{"compound": "bare Co(0001) vs. methylated amorphous SiO₂ standing in for SiOCH, σ(Si-CH₃) = 2.8 nm⁻², σ(OH) = 1.4 nm⁻²", "system": "initial uptake of bis(ethylcyclopentadienyl)ruthenium after the inhibitor (dimethylamino)trimethylsilane (100 Pa; a layer with a one-molecule gap in each cell wherever it stays, which leaves SiOCH with none), precursor at 10 Pa", "method": "transition-state theory on optB88-vdW//r2SCAN+rVV10 (no better than guessing on published processes)", "remark": "r2SCAN+rVV10 missed its lab check on sticking probabilities; first steps on ideal surfaces, not a film's selectivity; one patch of a glass that a learned potential made; the slab may have a lower form; this approach missed its lab check on selectivity; uptake on Co(0001) is rough; uptake on SiOCH may be too high", "log10 of the uptake selectivity for Co(0001) over SiOCH (ratio of rates) at 250 °C": 14.1, "log10 of the uptake selectivity for Co(0001) over SiOCH (ratio of rates) at 350 °C": 11.1}